First-principles data

tetragonal LaTi2Rh2 intermetallic (I4/mmm), (1 0 0) facet, film thickness 6.4 Å
functional: PBEsol
calculated E_g: 0.00 eV